DFT results

With r2SCAN+rVV10, we obtain for a (100)-oriented Co$_2$SrGeP surface (I4mm, no. 107) (film thickness 5.7 Å) a computed band gap of 0.00 eV. With optB88-vdW, we obtain for Zr$_3$NbHf$_2$GeSi$_2$ (Amm2, no. 38) a density of states within about 0.4 eV of the Fermi level of 0.515 states/eV per atom. With LAK, we obtain for a neutral missing phosphorus atom (site 4 of 5) in a sheet of AsP$_5$ (supercell size: 30 atoms) a net spin moment of the cell of 1 μB and a largest spin moment on one atom of 0.307 μB. With DFT (PBEsol), we obtain for Ca2ZnNAs (P21/m) a bulk modulus of 66 GPa. Calculations on PtIrLa$_3$ (C2/m, no. 12) with DFT (PBEsol) yield a density of states within about 0.2 eV of the Fermi level of 0.693 states/eV per atom, a shear modulus (Hill average) of 18.61 GPa, a Young's modulus (Hill average) of 50.48 GPa, a Poisson's ratio (Hill average) of 0.356, a longitudinal speed of sound in a polycrystal of 3.048 km/s and a transverse speed of sound in a polycrystal of 1.441 km/s. With hybrid DFT (HSE06), we obtain for CuRh$_2$Mo (I4/mmm, no. 139) an elastic Debye temperature of 441.2 K. Calculations on the (100) surface of VPd7 (I4/mmm) (3.9 Å film) with DFT (PBEsol) yield a surface energy of 1.92 J/m². With r2SCAN+SOC, we obtain for a neutral missing arsenic atom (site 7 of 8) in ordered In$_{0.5}$Ga$_{0.375}$Al$_{0.125}$As (Pm, no. 6) (32-atom simulation cell, with respect to the elemental phases) (remark: doubtful: it includes the strain energy of another functional's geometry) a formation energy of 3.01 eV. Calculations on a neutral missing antimony atom in K$_4$Ag$_2$SbBi (Amm2, no. 38) (supercell size: 32 atoms) with r2SCAN+D3(BJ) (remark: doubtful: the moment doesn't fit the electron count, so bands are partly filled on this k-mesh) yield a computed widest gap near the Fermi level of 0.788 eV and a computed gap between filled and empty levels of 0.000 eV. Calculations on a (100)-oriented NbTiSi$_4$ surface (C2/m, no. 12) (film thickness 13.6 Å) with DFT (r2SCAN) yield a work function of 4.33 eV. Calculations on zinc incorporated on the gallium sublattice in GaCrF$_4$ (C2/c, no. 15) (substituted fraction x = 1/6) with DFT (PBEsol) yield a substitution energy of 0.85 eV. With r2SCAN+SOC, we obtain for Sb substituting for Si in Zr3GeSi (C2/m) (1 in 6) (remark: doubtful: it includes the strain energy of another functional's geometry) a substitution energy of 0.59 eV. Calculations on a (11$\bar{2}$0)-oriented IrLa$_2$Ca surface (R$\bar{3}$m, no. 166) (film thickness 6.2 Å) with DFT (r2SCAN) yield a surface energy of 0.81 J/m². With hybrid DFT (HSE06), we obtain for TaHfB$_4$ (P6/mmm, no. 191) (remark: doubtful) a density of states within about 0.4 eV of the Fermi level of 0.207 states/eV per atom. Calculations on cobalt incorporated on the nickel sublattice in NiLaSrO$_4$ (I4mm, no. 107) (substituted fraction x = 1/5) with DFT (r2SCAN) yield a substitution energy of -0.43 eV. With DFT (PBEsol), we obtain for a (0001)-cut slab of Bi$_2$Ti$_6$N (thickness ≈ 14 Å, indices referred to the ordered cell, Sc substituted for the outermost Bi) a work function of 4.24 eV. Calculations on hafnium incorporated on the zirconium sublattice in Nb$_2$ZrCN$_2$ (P$\bar{3}$m1, no. 164) (substituted fraction x = 1/4) with DFT (PBEsol) yield a density of states within about 0.4 eV of the Fermi level of 0.371 states/eV per atom. With PET-OMat-S (machine-learned potential), we obtain for a neutral missing ruthenium atom (site 2 of 2) in PdRu$_3$Zr$_2$Si$_3$ (Amm2, no. 38) (36-atom simulation cell, with respect to the elemental phases) a formation energy of 1.94 eV. With SCAN+rVV10, we obtain for a neutral In vacancy (site 1 of 3) in Sc3In5 (Cmmm) (32-atom cell) a density of states within about 0.4 eV of the Fermi level of 0.608 states/eV per atom. Calculations on Sn$_3$In$_2$AlIr$_4$ (P2/m, no. 10) with DFT (r2SCAN) yield a volume of 18.7 Å³ per atom. With DFT (PBEsol), we obtain for a neutral hydrogen interstitial defect in Bi$_3$Ca$_4$Ba$_2$F$_2$ (I4/mmm, no. 139) (33-atom simulation cell, with respect to the elemental phases) a formation energy of -0.96 eV. Calculations on iron incorporated on the aluminum sublattice (9-fold site) in Al$_3$AgCo (P3m1, no. 156) (substituted fraction x = 1/27) with DFT (r2SCAN) yield a density of states within about 0.4 eV of the Fermi level of 0.300 states/eV per atom, a spin polarisation near the Fermi level of -3.14 %, a net spin moment of the cell of 4.066 μB and a largest spin moment on one atom of 3.136 μB. With hybrid DFT (HSE06), we obtain for Ca substituting for Nb in LiNbO2 (P63/mmc) (1 in 8) a computed widest gap near the Fermi level of 0.531 eV, a computed gap between filled and empty levels of 0.531 eV, a net spin moment of the cell of 3 μB and a largest spin moment on one atom of 0.440 μB. Calculations on a (10$\bar{1}$0)-oriented Bi$_2$SnZr$_6$ surface (P$\bar{6}$2m, no. 189) (film thickness 6.7 Å) with DFT (r2SCAN) yield a work function of 3.74 eV. With DFT-LDA, we obtain for bismuth incorporated on the tin sublattice in SnGe$_2$N$_4$ (I$\bar{4}$2d, no. 122) (substituted fraction x = 1/4) (remark: doubtful: the moment doesn't fit the electron count, so bands are partly filled on this k-mesh) a net spin moment of the cell of 0.777 μB and a largest spin moment on one atom of 0.095 μB. With DFT (PBEsol), we obtain for a (0001)-cut slab of Zn$_3$Au$_3$Ca (roughly 10 angstroms thick, using the ordered phase's crystallographic axes) a lattice constant a of 8.278 Å, a mean distance to the nearest neighbour of 2.597 Å and a height between the outermost atoms of 9.114 Å. With DFT (r2SCAN), we obtain for CuAgTeO (P4/nmm, no. 129) a volume of 19.3 Å³ per atom. With hybrid DFT (HSE06), we obtain for a neutral missing yttrium atom (next to 3 Ge and 3 Te) in GaY$_8$Ge$_3$Te$_4$ (R$\bar{3}$m, no. 166) (supercell size: 32 atoms) a density of states within about 0.4 eV of the Fermi level of 0.425 states/eV per atom. With evGW0@r2SCAN, we obtain for a neutral missing oxygen atom in Cu$_2$YLaO$_2$Te$_2$ (P4mm, no. 99) (supercell size: 32 atoms) a computed widest gap near the Fermi level of 1.306 eV and a computed gap between filled and empty levels of 1.306 eV. With DFT (PBEsol), we obtain for a (100)-oriented H$_2$InPO$_5$ surface (P$\bar{1}$, no. 2) (film thickness 10.4 Å) a surface energy of 0.91 J/m². With DFT (r2SCAN), we obtain for the (11-20) surface of CsRhSe2 (R3m) (5.8 Å film) a mean distance to the nearest neighbour of 2.706 Å, a distance between the film's outermost nuclei of 5.476 Å and a shortest distance between two atoms of 2.407 Å. Calculations on a neutral lithium-on-niobium antisite in lithium orthoniobate (Pmn2$_1$, no. 31) (32-atom simulation cell, with respect to the elemental phases) with DFT (r2SCAN) yield a formation energy of 12.98 eV.